DFT results

formula, method, remark, result
amorphous Si78Zr22 oxynitride with 55% N, r2SCAN+rVV10, a learned potential made the glass, electronic dielectric constant ε_el 3.85; relative permittivity ε_r (static) 9.26
"amorphous Ge–As–Se (5 at.% Ge, 11 at.% As and 84 at.% Se)", r2SCAN+rVV10, a learned potential made the glass, mean Born charge of As 1.71 e; mean Born charge of Ge 2.43 e; mean Born charge of Se -0.36 e